First-principles data

Tl2PbBr4 (Pbam, #55) by r2SCAN+rVV10 => VB1–VB2 splitting 0.03 eV
C8H7N3 (P21/c, #14) by r2SCAN+rVV10 => VB1–VB2 splitting 0.00 eV